Computed values

* CoBaSeSO₈ (Cm), uud state: HSE06 magnetic moment 0.1 Bohr magnetons per atom
* L12 Cu₃Pd (Pm3̄m), -3% strain applied along the [111] axis: MEAM (force field) energy difference ΔE with respect to the unstrained lattice 7.042 meV atom⁻¹, longitudinal stress in uniaxial tension (+) or compression (−) -6.130 GPa
* Al₅W₂Ti (P4/mmm), +1% strain applied along the [110] axis: PBEsol N(E) within ~0.2 eV of EF 0.639 states/eV per atom, energy difference ΔE with respect to the unstrained lattice 1.195 meV atom⁻¹, longitudinal stress in uniaxial tension (+) or compression (−) 2.389 GPa
* Sn₂CdMgPb₂Se₆ (C2), -0.5% (010) biaxial strain: HSE06 computed min. direct gap 0.854 eV, energy difference ΔE with respect to the unstrained lattice 0.457 meV atom⁻¹, average in-plane normal stress (+ tensile, − compressive) -0.508 GPa
* VCoGe (F-43m): r2SCAN lowest optical phonon frequency at Γ (imaginary shown as negative) 257.2 1/cm
* CoPt4 (I4/mmm), -0.8% biaxial strain in the (001) plane: PBEsol N(E) within ~0.2 eV of EF 1.333 states/eV per atom, spin polarization near EF -8.72 %, largest local magnetic moment (spin contribution) 1.918 Bohr magnetons, orbital magnetic moment μL of the most magnetic species 0.063 Bohr magnetons, average in-plane normal stress (+ tensile, − compressive) -3.042 GPa
* Hg₃Mg₂BaO₆ (C2/m): r2SCAN volume 16 Å^3/atom
* Fe11Si5 (Pm-3m): PBEsol N(E) within ~0.4 eV of EF 0.775 states/eV per atom, spin polarization near EF 39.89 %, Hill shear modulus 126.6 GPa, aggregate Young's modulus Y (VRH) 326.7 GPa, C11 371.3 GPa, C12 204.1 GPa
* Zn₅MgSe₂Te₄ (P3m1), +2.4% equibiaxial strain in (0001), other strain components zero: HSE06 electron band mass 0.15 mₑ
* ZnSn₃Te₄ (R3̄m): HSE06 volume 30 Å^3/atom
* W₂ZnLa₂Ba₂O₁₂ (R3̄): r2SCAN volume 14 Å^3/atom
* Hg₄Au (I4/mmm), same cell size and shape as AuAg₄: HSE06 computed band gap Eg 0.0 eV